DFT results

With LDA, we obtain for the (100) facet of tetragonal NpAsS (#129) (d$_{slab}$ = 3.8 Å) a surface energy of 1.25 J/m2.
Calculations on the (001) facet of orthorhombic LiO$_2$ (#61) (d$_{slab}$ = 3.7 Å) with PBEsol+D3(BJ) yield a theoretical smallest direct gap of 0.726 eV.
With MACE-MPA-0 (machine-learned potential), we obtain for the point defect $\mathrm{Ag_{Au}}$ in orthorhombic AuPt$_3$ (#65) (1/8 substitution) a substitution energy of -0.20 eV.
Calculations on the (11-20) surface of Ni3Fe (R-3m) (4.9 Å film) with HSE (remark: doubtful: the run may have ended in a false, metastable or unconverged electronic or spin state) yield a net magnetic moment of 1.50 μB/atom.
With GGA-PBEsol, we obtain for the neutral point defect $\mathrm{v_{Ba}}$ (site 1 of 2) in tetragonal SnFe$_2$Ba$_3$O$_9$ (#123) (30-site supercell) a density of states within about 0.4 eV of the Fermi level of 0.301 states/eV per atom and a largest spin moment on one atom of 2.626 μB.
With GGA-PBEsol, we obtain for the (11-20) surface of Ag2AuIn (P3m1) (9.0 Å film) a surface energy of 0.73 J/m2.
With GGA-PBEsol, we obtain for orthorhombic PtCaGe (#44) a density of states within about 0.2 eV of the Fermi level of 0.368 states/eV per atom, a shear modulus (Hill average) of 42.87 GPa, a Young's modulus (Hill average) of 112.4 GPa, a Poisson's ratio (Hill average) of 0.311, a longitudinal speed of sound in a polycrystal of 4.211 km/s and a transverse speed of sound in a polycrystal of 2.206 km/s.
With PET-OMat-S (machine-learned potential), we obtain for the (100) surface of In3NSb2 (I-4m2) (8.4 Å film) a surface energy of 0.24 J/m2.
Calculations on the (11-20) surface of MgHfSn2 (R-3m) (8.3 Å film) with r²SCAN+SOC (remark: doubtful: it includes the strain energy of another functional's geometry) yield a surface energy of 0.87 J/m2.
With SOGGA, we obtain for the point defect $\mathrm{La_{Sr}}$ in orthorhombic Au$_4$Sr$_2$Ge$_3$Sb (#21) (1/6 substitution) a density of states within about 0.4 eV of the Fermi level of 0.377 states/eV per atom.
Calculations on the neutral point defect $\mathrm{Hf_{i}}$ in orthorhombic Ga$_2$Hf$_5$Sb (#69) (32-atom cell, chemical potentials of the pure elements) with HSE (remark: doubtful: it includes the strain energy of another functional's geometry) yield a formation energy of 4.35 eV.
Calculations on the neutral point defect $\mathrm{Si_{i}}$ in hexagonal Ga$_5$Ba$_5$Si (#187) (33-site supercell) with HSE yield a density of states within about 0.4 eV of the Fermi level of 0.349 states/eV per atom.